Calculated properties

- the aqueous oxidation of the Si-H bond of Si(NH2)3-H (a cluster model of hydrogen-rich nitride or polysilazane) by HO2⁻, 3 further explicit waters, etchant at 1 mol/L, multistep oxidation: ωB97M-V/SMD//B3LYP-D4 (remark: this method missed its lab check; probably too high, as this functional overestimates saddles with a long O-O bond) electronic energy of the second transition state relative to the separated reactants (H-O forms, Si-H breaks, O-O breaks and H transfer) 4.8 kJ/mol
- oxidative attack of H2O2 on the In–As bond of the InCl2(H2O)–AsH2 cluster model of InAs in water, 3 further explicit waters, etchant at 1 mol/L, multistep oxidation: ωB97M-V/SMD//B3LYP-D4 (remark: this method missed its lab check; no saddle was found, so a constrained structure stands in for it; includes the metal's uptake of water; the metal may hold too few waters) electronic energy of the second transition state relative to the separated reactants (In-As breaks) -299.9 kJ/mol
- the aqueous cleavage of the Si-H bond of Si(SiH3)(PH2)(OH)-H (a cluster model of silicon with phosphorus) by F⁻, 3 further explicit waters, etchant at 1 mol/L, associative path: ωB97M-V/SMD//B3LYP-D4 (remark: this method missed its lab check; no saddle was found, so a constrained structure stands in for it) electronic energy of the second transition state relative to the separated reactants (Si-H breaks) 24.5 kJ/mol
- aqueous Si-Ge scission with HF2⁻ as the etching species (SiH(GeH3)(SiH3)-GeH3 cluster for SiGe), 3 further explicit waters, etchant at 1 mol/L, associative path: ωB97M-V/SMD//B3LYP-D4 (remark: this method missed its lab check; no saddle was found, so a constrained structure stands in for it) electronic energy of the second transition state relative to the separated reactants (Si-Ge breaks) 40.6 kJ/mol